1. bare TiSi₂ (001) substrate (C54 phase), surface Ti atom (bonded to 8 Si, and to F of the adsorbate; level with the adsorbate-free surface's top heavy atom) beside intact adsorbed hexafluoroacetylacetone (enol), adsorption density 0.64 nm⁻²: RPBE ΔSCF on r2SCAN+rVV10 geometries (remark: its lab check passed, but had no case like this; the thin slab distorts; the surface is metastable, as it has a lower form; its calibration, in a metal, may not carry over) titanium 2p3/2 electron binding energy below the Fermi level after calibration against a single experimental peak 453.88 eV
2. free-standing (001) slab of polar orthorhombic (Pca21) HfO₂ with 6 cation layers, polar axis c, 1×2 cell, with 2 × (OH⁻ added on the positive face and H⁺ added on the negative face), doped with 1 Zr for Hf per 52 Å² cell, dopants in the middle layers: LDA on r2SCAN+rVV10 geometries (remark: not checked against measurements; sensitive to the arrangement of H; its sign can depend on which middle layer the dopants took) change in vacuum-level discontinuity on dopant incorporation (surface with positive polarization charge minus surface with negative polarization charge) 0.01 eV
3. titanium nitride (TiN) (space group Fm3̄m), Hᵢ center, lowest-energy site, H coordinated by 4 Ti and 4 N: r²SCAN (remark: rough, from a coarse k-mesh) relaxation volume ΔV_rel 3.4 Å³
4. diamond cubic silicon (space group Fd3̄m), vanadium in an interstitial position, charge +2, spin 3/2, about Td symmetry, nucleus: Si with 4 Si at 2.35 to 2.36 Å, 4.53 Å from the atom with the most spin, mean of 12 alike: r2SCAN on HSE06 geometries spin density integrated over the atom's Voronoi cell -0.002 electrons
5. amorphous oxide with a metal composition of In:Ga:Zn = 1:4:1, O atom (bonded to 3 Ga; 2.66 Å from the defect) at interstitial H (charge -1; as H on metal; nearest metals Ga at 1.6 Å, Ga at 2.2 Å, Ga at 3.2 Å, Ga at 3.3 Å and In at 3.4 Å): r²SCAN (remark: not checked against measurements; a learned potential made the glass; usually not the lowest form at this charge; includes a lasting rearrangement of the glass; without the cell's charged background, about 0.2 eV higher per unit of positive charge; with the core hole its sign may differ) initial-state O 1s core-level binding energy shift relative to the O average in the defect-free film -0.45 eV, initial-state O 1s core-level binding energy shift relative to the same atom in the defect-free structure 0.09 eV
6. indium zinc oxide (amorphous, 2 In per 1 Zn), O atom (bonded to 4 In; 3.12 Å from the defect) at interstitial H (charge -1; as a hydroxyl; nearest metals In at 2.5 Å, Zn at 2.6 Å, In at 2.7 Å, In at 2.9 Å and In at 2.9 Å): LAK on r2SCAN geometries (remark: such values missed their lab check; a learned potential made the glass; it may ionize in a larger cell; metals trap two of the electrons, and in HSE06 such forms are almost never as stable as charge +1; includes a lasting rearrangement of the glass) ¹⁷O QCC (C_Q) 2.15 MHz
7. zinc-blende AlAs (space group F-43m), O on As's site: DD-RSH-CAM shortest O–Al bond length, q = +1 1.94 Å, distance of the O atom from the lattice site, charge +1 0.56 Å, shortest O–Al bond length, q = 0 1.89 Å, distance of the O atom from the lattice site, charge 0 0.64 Å, shortest O–Al bond length, q = -1 1.84 Å, distance of the O atom from the lattice site, charge -1 0.83 Å
8. reaction Me-amd* → CH3NC(CH3)NCH2* + H* on Ni/Si-terminated NiSi(111), Me-amd: N,N'-dimethylacetamidinate: rev-vdW-DF2 (remark: not checked against measurements) reaction energy E_rxn, non-interacting separate adsorbates -0.11 eV
9. nitrided SiO₂ film on the polar 4H-SiC surfaces, added C atom (bonded to 4 C at 1.63 to 1.69 Å; 5.8 Å into the 4H-SiC from the interface at the Si face (0001) of 4H-SiC) at C on Si's site (charge 0; 5.8 Å into the 4H-SiC from the interface at the Si face (0001) of 4H-SiC) in a stack: HSE06 ΔSCF (remark: atoms' shifts narrowly missed their lab check; one small model of the interface) C 1s BE shift (reference: mean peak position inside defect-free 4H-SiC) 3.36 eV
10. clean Ir(111), surface Ir atom (bonded to 9 Ir, and to C of the adsorbate; 0.2 Å above the adsorbate-free surface's top heavy atom) beside intact adsorbed CoCp(CO)2, adsorption density 0.98 nm⁻²: RPBE ΔSCF on r2SCAN+rVV10 geometries (remark: its lab check passed, but had no case like this; partly dissociated, with a bond stretched by over 18%; at best metastable, as a reacted form is lower) iridium 4f7/2 electron binding energy below the Fermi level after calibration against a single experimental peak 60.85 eV, Ir 4f7/2 core-level shift with respect to the substrate line 0.04 eV
11. Cu (space group Fm-3m), I trapped at a vacancy, vacancies in equilibrium, under 1 bar of I2, if no compound forms: PBEsol on rescaled r2SCAN geometries (remark: not checked against measurements) common logarithm of the equilibrium I-to-host atom ratio in solid solution at 100 °C -38.7, common logarithm of the equilibrium I-to-host atom ratio in solid solution at 400 °C -23.5, common logarithm of the equilibrium I-to-host atom ratio in solid solution at 800 °C -16.4
12. single Si-for-Al substitution 4.2 Å under the mixed Al–Ru termination of RuAl(110): rev-vdW-DF2 (remark: this method missed its lab check on pure metals) substitution energy of Si for Al relative to bulk Si and bulk Al -0.36 eV
13. a-Si₃N₄ surface bearing 4.3 NH₂ groups and 4.3 NH groups per nm², reaction [C4H8O]* + Ru(chd)(CO)3 → [C4H8O]Ru(chd)(CO)2* + CO (Ru(chd)(CO)3 = tricarbonyl(1,3-cyclohexadiene)ruthenium) at a full inhibitor layer of butanal (bound by butanal → C4H8O*; 0.9 per nm²), A = 1.16 nm², P = 10 Pa: transition-state theory on HSE06-D3(BJ)//r2SCAN+rVV10 (remark: not checked against measurements; a structure isn't fully relaxed; from a constrained structure, not a true saddle; its edge-sharing tetrahedra may be unusually reactive; one patch of a glass that a learned potential made; the final products' energy is unknown; the slab has a lower form; with estimated vibrations) log10(net TOF / s⁻¹) at 150 °C, without competing reactions -43.4, log10(net TOF / s⁻¹) at 250 °C, without competing reactions -35.3, log10(net TOF / s⁻¹) at 350 °C, without competing reactions -29.8
14. fluorinated α-phase Al₂O₃(0001) with 10.2 F per square nanometre, reaction Al* + pyridine(g) → Al(py)* (py = pyridine) at a top Al atom (originally bonded to 3 F and 3 O), on a reconstructed surface, cell area 1.37 nm²: rev-vdW-DF2//r2SCAN+rVV10 (remark: not checked against measurements; a state may be metastable; the starting site has a lower form; the surface has many rebuilt forms, and lower ones may exist) ΔE_rxn for the ligand-uptake step -2.27 eV
15. α-cristobalite SiO₂(101) with a single-silanol density of 4.9 nm⁻², band of the bend of OH bonded to Si (the 2nd highest in wavenumber of 3 such; one mode per cell) at the reacting site after the step O-SiH2I* + H2O → O-SiH2(OH)* + HI (earlier: SiH2I2 binds at O-H and loses I as HI), 1.6 nm² supercell: GGA-PBEsol (remark: not checked against measurements; the product may have lower forms) I_IR per cell (E ⊥ surface) 12 km/mol
16. Hf-doped SrTiO₃ perovskite (1 Hf replacing Ti per 4 f.u.), single-domain (110) thin film, -2% in-plane biaxial strain, P1 structure, pseudocubic notation with a ≤ b, 0 K, strain held fixed: r2SCAN+rVV10 with PBEsol's Born charges and ε∞ (remark: this method missed its lab check; for one orientation of the dopants; seems to include a switch that may be irreversible; the cell is polar, so this may be a frozen ferroelectric's response; omits the quantum motion that keeps real SrTiO3 non-polar) through-thickness large-signal dielectric constant κ for a ±1 MV/cm field swing 202, field-induced polarization perpendicular to the film at 1 MV/cm, for the stiffer field polarity 4.96 μC/cm², stored energy density U (E = 1 MV/cm, out of plane, stiffer polarity) 2.35 J/cm³
17. NiAl (space group Pm-3m), Au migration by the vacancy mechanism, on Al's site, paired with a vacancy of Al: RPBE on r2SCAN geometries (remark: the same calculation in r2SCAN missed its lab check) activation energy of diffusion at a fixed vacancy concentration 1.91 eV
18. polar orthorhombic (Pca21) ZrO2 with Ba on 3.12% of the cation sites and compensating vacancies on 1.56% of the O sites, (001) film at -3% biaxial strain, one quasi-random Zr31BaO63 cell, uniform polarization reversal with oxygen crossing the cation planes, through Pbcm: r²SCAN (remark: the same calculation in r2SCAN+rVV10 missed its lab check; real films switch at far lower fields) ideal coercive field from the steepest point of the switching energy profile, forward 17.1 MV/cm, backward intrinsic coercive field (maximum-slope estimate from the switching path) 15.0 MV/cm
19. a single Ru adatom at a B step (with a triangular microfacet), with Co in every third site of its edge, of Ru(0001): transition-state theory on r2SCAN+rVV10 with PBEsol's prefactor (remark: this method missed its lab check on barriers; the program warned about an electronic state; functionals disagree on its spin; the added element's arrangement is assumed) terrace hopping rate per path at 25 °C 300 s⁻¹, terrace hopping rate per path at 100 °C 32000 s⁻¹, terrace hopping rate per path at 250 °C 6.4e+06 s⁻¹, terrace hopping rate per path at 400 °C 1.2e+08 s⁻¹
20. gaseous GaCl2I, name: dichloroiodogallium: r2SCAN-D4//ωB97X-D3(BJ) (remark: this method's mean absolute error is over its lab check's limit) vertical ionization energy 10.03 eV
21. amorphous SiOCN with 11% H (modelled as Si40O40N18C10H14), reaction Si-O + HF → Si-F + H-O of one molecule with one Si-O bond, at one 1.65 Å bond picked for a low transition state, with the attacked Si bonded to 1 O, 2 N and 1 C, and the leaving O to 2 Si at an angle of 121° to the bond, at the transition state: r2SCAN+rVV10 (remark: the glass is a bond-switching model; the highest of 2 saddles) imaginary-mode wavenumber with the rest of the host held rigid 492 cm⁻¹, r(Si_attacked–O_leaving) 1.80 Å, interatomic distance from the attacked Si center to the F of the reacting molecule 2.06 Å, interatomic distance between the reacting molecule's F and the migrating H 1.22 Å, internuclear distance r from the migrating H to the leaving-group O 1.16 Å
22. wurtzite beryllium oxide (space group P6₃mc), C_{O} center: DD-RSH-CAM zero-phonon line for electron capture in charge state 0 6.01 eV, structural relaxation energy after a defect of charge 0 captures an electron 1.62 eV, average vibrational quantum for electron capture by a centre of charge 0 105 meV, lower-bound Huang-Rhys factor for capture of an electron by the defect with charge 0 15.4, classical barrier height E_b for radiationless electron capture at defect charge 0 2.96 eV, PL band maximum ħω_max for radiative capture of a CBM electron in charge state 0 4.38 eV
23. rhodium monotelluride (RhTe) (space group P6₃/mmc), r2SCAN-relaxed structure: HSE06 + Boltzmann transport with a constant relaxation time (remark: the same calculation in r2SCAN missed its lab check on Hall coefficients for a constant mean free path; the mean Hall coefficient's sign depends on the scattering that is assumed) ordinary Hall coefficient R_0 at 295 K in a weak field parallel to a (negative for electron-like carriers) 1.38 ×10⁻¹⁰ m³/C, ordinary part of the weak-field Hall coefficient at 295 K for H//c (R_H < 0 if electron-like) -2.30 ×10⁻¹⁰ m³/C, ordinary Hall coefficient R_0 in the weak-field limit at 295 K, averaged over directions (negative for electron-like carriers) 0.153 ×10⁻¹⁰ m³/C
24. amorphous InGaZnO₄ quenched at 3 K/ps, O atom (bonded to 2 In and 2 Zn; 3.83 Å from the defect) at interstitial H (charge -1; as a hydroxyl; nearest metals Ga at 2.4 Å, Ga at 2.4 Å, Zn at 2.5 Å, In at 3.1 Å and In at 3.2 Å): HSE06 on r2SCAN geometries (remark: such values missed their lab check; a learned potential made the glass; metals trap two of the electrons, and in HSE06 such forms are almost never as stable as charge +1; includes a lasting rearrangement of the glass; the sign means little, as η is near 1) ¹⁷O QCC (C_Q) -2.93 MHz